TiSnS4 (space group P3m1), +2% biaxial strain in the (0001) plane, other dimensions held
functional: SCAN
theoretical smallest direct gap: 0.728 eV